We ran HSE06 hybrid DFT on Zn₂Hg₂BeSe₅ in I4̄m2 (-2.4% uniaxial strain parallel to [100]) and found that its softest optical mode frequency at q = 0 (negative if unstable) is 25.79 cm^-1.

When half-Heusler IrTaGe is calculated with DFT (PBEsol), the softest optical mode frequency at q = 0 (negative if unstable) is 180.8 cm^-1, the orientationally averaged electronic relative permittivity ε_r,∞ is 18.41, the mean κ_lat (T = 300 K) is 33.02 W/m·K, the orientation-averaged phonon thermal conductivity at 300 K for isotopically pure material is 34.32 W/m·K, the long-wavelength index of refraction (isotropic average) is 4.290 and the optical birefringence (extraordinary minus ordinary) is 0.000.

We ran r2SCAN meta-GGA on RbCdYBr5Cl in P1 (+1% uniaxial strain along [001]) and found that its softest optical mode frequency at q = 0 (negative if unstable) is 33.63 cm^-1, its orientationally averaged electronic relative permittivity ε_r,∞ is 2.856 and its long-wavelength index of refraction (isotropic average) is 1.690.

When ZnPb₂SSe₂ in Imm2 is calculated with DFT-LDA, the softest optical mode frequency at q = 0 (negative if unstable) is -97.08 cm^-1.

When In₄RbI₅ in I4/m (under biaxial strain of +2.25% in the (001) plane, other dimensions fixed) is calculated with HSE06 hybrid DFT, the softest optical mode frequency at q = 0 (negative if unstable) is 17.85 cm^-1.

We ran HSE06 hybrid DFT on dihafnium silicide in I4/mcm and found that its softest optical mode frequency at q = 0 (negative if unstable) is 103.4 cm^-1.

When Sn₄AuPt in P4/mmm is calculated with HSE06 hybrid DFT, the softest optical mode frequency at q = 0 (negative if unstable) is 43.15 cm^-1.

We ran DFT (PBEsol) on Ge₅SSe₂Te₂ in R3m (under biaxial strain of +2% in the (0001) plane, other dimensions fixed) and found that its softest optical mode frequency at q = 0 (negative if unstable) is 25.70 cm^-1.

We ran DFT (PBEsol) on Zr3AlC in Pm-3m and found that its softest optical mode frequency at q = 0 (negative if unstable) is 177.8 cm^-1.

We ran r2SCAN meta-GGA on tungsten digermanide in I4/mmm (ε = +1% along [110], all other strain components zero) and found that its softest optical mode frequency at q = 0 (negative if unstable) is 157.4 cm^-1.

When Lu2PbBr2 in R-3m is calculated with rVV10, the softest optical mode frequency at q = 0 (negative if unstable) is 62.69 cm^-1.

We ran r2SCAN+D3(BJ) on Pt₂TiS₂Se₄ in Cm and found that its softest optical mode frequency at q = 0 (negative if unstable) is 52.11 cm^-1.

When Ru₂LaGeP in I4mm ((001) biaxial strain, ε = +1%) is calculated with SevenNet-0 (machine-learned potential), the softest optical mode frequency at q = 0 (negative if unstable) is 58.88 cm^-1.

When YNiB2 in Amm2 (+2.25% uniaxial strain along [100]) is calculated with HSE06 hybrid DFT, the softest optical mode frequency at q = 0 (negative if unstable) is 138.6 cm^-1.

We ran HSE06 hybrid DFT on GeCu₂O₄ in C2/c (+1.2% uniaxial strain parallel to [100]) and found that its softest optical mode frequency at q = 0 (negative if unstable) is 117.1 cm^-1.

When NiB₄ in R3̄m ((0001) biaxial strain, ε = +1%) is calculated with HSE06 hybrid DFT, the softest optical mode frequency at q = 0 (negative if unstable) is 280.9 cm^-1.

When zincblende SiGe in F4̄3m (shear strain of +1.2% between the [001] and [110] directions) is calculated with GFN1-xTB (tight binding), the softest optical mode frequency at q = 0 (negative if unstable) is 329.3 cm^-1.

When KIn4 in I4/mmm is calculated with PET-MAD-S 1.6 (machine-learned potential), the softest optical mode frequency at q = 0 (negative if unstable) is 31.52 cm^-1.

When Tl₂Ba₂O₅ in Ima2 is calculated with N12, the softest optical mode frequency at q = 0 (negative if unstable) is -189.2 cm^-1.

When Al₂CdTe₂Se₂ in C2 is calculated with PET-OMat-S (machine-learned potential), the softest optical mode frequency at q = 0 (negative if unstable) is 51.02 cm^-1.

When LiInCaS₃ in C2/m is calculated with PET-MAD-S 1.6 (machine-learned potential), the softest optical mode frequency at q = 0 (negative if unstable) is 78.60 cm^-1.

We ran DFT (PBEsol) on Mg2AsP7 in P1 (+1% biaxial strain in the (001) plane) and found that its softest optical mode frequency at q = 0 (negative if unstable) is 108.6 cm^-1.

When Hf₃Te₂ in I4/mmm ((001) biaxial strain, ε = +0.75%) is calculated with r2SCAN+D3(BJ), the softest optical mode frequency at q = 0 (negative if unstable) is 58.84 cm^-1.

When AlNbTaTi in F4̄3m (constrained to the TiTaMoAl lattice) is calculated with r2SCAN meta-GGA, the softest optical mode frequency at q = 0 (negative if unstable) is 154.9 cm^-1.

When MgZn2O3 in I-4m2 (at 4 GPa) is calculated with DFT (PBEsol), the softest optical mode frequency at q = 0 (negative if unstable) is 112.9 cm^-1, the mean κ_lat (T = 300 K) is 31.42 W/m·K, the κ_ph(300 K) perpendicular to the c axis is 34.84 W/m·K and the orientation-averaged phonon thermal conductivity at 300 K for isotopically pure material is 34.07 W/m·K.

We ran DFT (PBEsol) on AuCo₂Zr₂ in Immm and found that its softest optical mode frequency at q = 0 (negative if unstable) is 96.71 cm^-1.

When Au₃Ta₂ in P4/nmm is calculated with r2SCAN meta-GGA, the softest optical mode frequency at q = 0 (negative if unstable) is 49.15 cm^-1.

We ran DFT (PBEsol) on Ag₂NaRbSe₂ in P3̄m1 and found that its softest optical mode frequency at q = 0 (negative if unstable) is 45.76 cm^-1.

We ran HSE06 hybrid DFT on GaNi₂Cu₂Zr in Imm2 ((001) biaxial strain, ε = +1%) and found that its softest optical mode frequency at q = 0 (negative if unstable) is 45.76 cm^-1.

We ran DFT (PBEsol) on AlAuRuMn in F4̄3m and found that its softest optical mode frequency at q = 0 (negative if unstable) is 139.2 cm^-1.

We ran HSE06 hybrid DFT on CuPdRuNb in Pmmm and found that its softest optical mode frequency at q = 0 (negative if unstable) is 83.06 cm^-1.

When Pb4Zr3O10 in I4/mmm (on the lattice of Ba4Zr3O10) is calculated with HSE06 hybrid DFT, the softest optical mode frequency at q = 0 (negative if unstable) is -131.3 cm^-1.